First-principles data

When CsCl-type CsBr (Pm$\bar{3}$m, #221) ((110) plane strained biaxially by -2.4%, remaining dimensions unchanged) is calculated with vdW-DF2 (remark: doubtful), the hole mass (harmonic mean over directions) is 1.305 m_e.
When tetragonal Au$_4$Ag$_4$Pb (I4/mmm, #139) is calculated with r2SCAN+SOC, the theoretical band gap is 0.00 eV.
When orthorhombic Fe$_3$Ni (Immm, #71) (P = 8 GPa) is calculated with GGA-PBEsol (remark: doubtful), the density of states within about 0.2 eV of the Fermi level is 1.191 states/eV per atom and the spin polarisation near the Fermi level is -31.11 %.
When rhombohedral Mg$_2$CdSn$_2$S$_5$ (R3m, #160) is calculated with GGA-PBEsol (remark: doubtful), the mean electron effective mass is 0.76 m_e.
When tetragonal BaPtIrGa$_2$ (I$\bar{4}$m2, #119) is calculated with GGA-PBEsol, the density of states within about 0.2 eV of the Fermi level is 0.391 states/eV per atom.
We ran GGA-PBEsol on monoclinic Li$_2$ZnSiO$_4$ (C2/m, #12) and found that its formation energy is -2.20 eV/atom.
When triclinic KAuSe$_2$O$_8$ (P$\bar{1}$, #2) (lattice fixed to that of KAuS$_2$O$_8$) is calculated with HSE06, the theoretical band gap is 3.64 eV.
We ran HSE06 on rhombohedral AuInSTe (R3m, #160) and found that its density of states within about 0.2 eV of the Fermi level is 0.195 states/eV per atom.